{"compound": "ScZn2Ge2", "space_group": "Cmcm", "method": "DFT-r2SCAN", "Ge 4p orbital occupancy per atom": 3.0, "occupied Ge 4p band centre relative to E_F [eV]": -3.19}
{"compound": "C13HF9N2", "space_group": "P-1", "method": "r2SCAN+rVV10", "C 2p orbital occupancy per atom": 2.3, "band center ε_2p − E_VBM of occupied C states [eV]": -5.99, "H 1s orbital occupancy per atom": 0.4, "band center ε_1s − E_VBM of occupied H states [eV]": -8.49, "N 2p orbital occupancy per atom": 3.3, "band center ε_2p − E_VBM of occupied N states [eV]": -5.29}